DFT results

With r2SCAN meta-GGA, we obtain for ThK3F8 (space group Pm-3m) a nearest neighbours (Th–F) of 2.33 Å and a nearest neighbours (K–F) of 2.70 Å. Calculations on InAu4Ag (space group Cmmm) with r2SCAN meta-GGA yield a nearest neighbours (Ag–Au) of 2.88 Å and a nearest neighbours (Au–In) of 2.88 Å. With r2SCAN meta-GGA, we obtain for IrRh4Ni5 (space group C2/m) a nearest neighbours (Ni–Rh) of 2.51 Å and a nearest neighbours (Ni–Ir) of 2.58 Å. With r2SCAN+rVV10, we obtain for Bi2Rh2Ba (space group I4/mmm) a nearest neighbours (Rh–Bi) of 2.67 Å and a nearest neighbours (Ba–Bi) of 3.72 Å. Calculations on Na4VO5H (space group Pnma) with r2SCAN meta-GGA yield a nearest neighbours (O–H) of 0.96 Å, a nearest neighbours (V–O) of 1.71 Å and a nearest neighbours (Na–O) of 2.29 Å. With r2SCAN meta-GGA, we obtain for PdFe2Zr3 (space group P4/mmm) a nearest neighbours (Zr–Fe) of 2.74 Å and a nearest neighbours (Zr–Pd) of 2.90 Å. Calculations on Pt6GdCe (space group P4/mmm) with r2SCAN meta-GGA yield a nearest neighbours (Ce–Pt) of 2.91 Å, a nearest neighbours (Pt–Pt) of 2.91 Å and a nearest neighbours (Gd–Pt) of 2.92 Å. Calculations on PbKSCl (space group R3m) with r2SCAN+rVV10 yield a nearest neighbours (Pb–S) of 2.83 Å and a nearest neighbours (K–Cl) of 3.07 Å. Calculations on NpAg2Cs2Se4 (space group C2/m) with r2SCAN+rVV10 yield a nearest neighbours (Ag–Se) of 2.64 Å, a nearest neighbours (Np–Se) of 2.83 Å and a nearest neighbours (Cs–Se) of 3.59 Å. Calculations on Y2FeGa3 (space group P63/mmc) with r2SCAN meta-GGA yield a nearest neighbours (Fe–Ga) of 2.65 Å and a nearest neighbours (Y–Ga) of 3.08 Å. Calculations on NbHfCAs (space group P6_3mc) with r2SCAN meta-GGA yield a nearest neighbours (Nb–C) of 2.27 Å, a nearest neighbours (Hf–C) of 2.28 Å and a nearest neighbours (Nb–As) of 2.64 Å. Calculations on RbTlB2Cl8 (space group P-3) with r2SCAN+rVV10 yield a nearest neighbours (B–Cl) of 1.85 Å, a nearest neighbours (Rb–Cl) of 3.26 Å and a nearest neighbours (Tl–Cl) of 3.50 Å. With r2SCAN meta-GGA, we obtain for LiK7Si8 (space group Pa-3) a nearest neighbours (Si–Si) of 2.39 Å, a nearest neighbours (Li–Si) of 2.70 Å and a nearest neighbours (K–Si) of 3.39 Å. Calculations on VO3H (space group P2_1/m) with r2SCAN+rVV10 yield a nearest neighbours (O–H) of 1.00 Å and a nearest neighbours (V–O) of 1.59 Å. Calculations on Ca2BaSbP (space group P4mm) with r2SCAN+rVV10 yield a nearest neighbours (Ca–P) of 2.75 Å, a nearest neighbours (Ba–P) of 3.06 Å and a nearest neighbours (Ca–Sb) of 3.25 Å. With r2SCAN meta-GGA, we obtain for Au3Mn (space group I4/mmm) a nearest neighbours (Au–Au) of 2.88 Å and a nearest neighbours (Mn–Au) of 2.88 Å.